Computed values

1. Li2TiO3 (lithium metatitanate) [C2/m], C2/m chemical order, 50% hetero-pairs: PBE E − E(C2/c ordering) -0.007 meV atom⁻¹
2. Pb3Se2Te [C2/m], Immm order: r2SCAN E − E(C2/c ordering) 1.405 meV atom⁻¹